crystal & space group & method & result \\
\hline
tetragonal Nb$_{4}$WSi$_{3}$ & I4/mcm & r2SCAN meta-GGA & crystal density 8.46 g/cm³; E$_{compound}$ − E$_{competing}$ phases -7 meV atom⁻¹; cohesive energy E$_{c}$ 6.60 eV atom⁻¹; total DOS at the Fermi energy 0.53 per eV per atom \\
rhombohedral Pb$_{24}$NiSn$_{7}$Te$_{32}$ & R3m & r²SCAN+rVV10 & bulk modulus 37 GPa \\
orthorhombic Hf$_{3}$ZnO & Cmcm & r²SCAN+rVV10, from the elastic constants & longitudinal elastic wave velocity of the polycrystalline aggregate 4.73 km s⁻¹; S-wave velocity V$_{S}$ of the polycrystalline aggregate 2.67 km s⁻¹; Debye temperature (T$_{D}$) derived from the elastic tensor 347 K \\
(100) tetragonal Sr$_{8}$Pd$_{23}$MoO$_{32}$ surface & I$\bar{4}$m2 & r2SCAN meta-GGA & E$_{surf}$ 1.6 J/m2 \\